First-principles data

BiTeCl [P6_3mc] / vdW-DF3-opt2 / net magnetization: 0.0 μB/atom
PdGeS3 [C2/m] / rev-vdW-DF2 / ΔE_f: -0.4 eV per atom
Ho2MgTiO6 [P2_1/c] / DFT-PBEsol (remark: without LO-TO splitting) / highest Γ-point phonon frequency: 716 cm^-1
NdB6 [Pm-3m] / DFT-r2SCAN (remark: 4f levels left out) / theoretical bandgap energy: 0.0 eV
Sc3AuBe3Si2 [P-62m] / DFT-r2SCAN / ΔE_f: -0.6 eV per atom
CdAl2O4 [I-4] / DFT-r2SCAN / mean atomic volume: 13 Å3/atom
AgAuBr2 [C2] / DFT-r2SCAN / ΔE_f: -0.3 eV per atom
Ta3C2S2 [R-3m] / DFT-r2SCAN / net magnetization: 0.0 μB/atom